Computed values

| Compound | Symmetry | Case | Theory | Remark | Enthalpy of formation [eV per atom] |
|---|---|---|---|---|---|
| MnRuSi$_2$ | P2$_1$ | - | r2SCAN meta-GGA | - | -0.5 |
| TaMoO$_5$ | P4/nmm | - | r2SCAN meta-GGA | - | -2.5 |
| ordered Hf$_{0.5}$Ti$_{2.5}$Si$_2$ | P4/m | - | r2SCAN meta-GGA | - | -0.8 |
| Sn6Se5S | P-62m | - | r2SCAN meta-GGA | - | -0.3 |
| MgIrF6 | R-3 | - | r²SCAN+D3(BJ) | - | -2.5 |
| Ba$_2$PtNiSb$_2$ | P-6m2 | - | DFT (PBEsol) | - | -0.8 |
| In2Ga2PSb3 | P3m1 | - | r2SCAN meta-GGA | - | -0.2 |
| Hf$_3$SnO$_8$ | P-4m2 | - | SCAN | doubtful: it includes the strain energy of another functional's geometry | -3.4 |
| Na$_5$InF$_8$ | R-3m | initial structure: R-3m | HSE06 hybrid DFT | - | -2.8 |
| BaPb$_3$S$_4$ | P4/mmm | - | AM05 | - | -1.0 |
| stannite Cu$_2$ZnGeSe$_4$ | I-42m | - | MS1 | doubtful: it includes the strain energy of another functional's geometry | -0.3 |
| Mn$_2$Ge$_4$SeTe$_5$ | C2/m | - | DFT (PBEsol) | not the ground state | -0.1 |
| PbVO$_3$ | P4/mmm | - | HSE06 hybrid DFT | - | -1.8 |
| ZrW$_2$NbC$_4$ | C2/m | - | RPA@r²SCAN | doubtful: the cells may differ in a second way, such as a distortion that only some of them made, so their differences needn't come from the stated change | -0.4 |
| Sn4Ge4SeSTe6 | P-1 | - | DFT (PBEsol) | - | -0.2 |
| HfZr$_2$Ge$_2$ | P3m1 | - | MACE-MPA-0 (machine-learned potential) | - | -0.3 |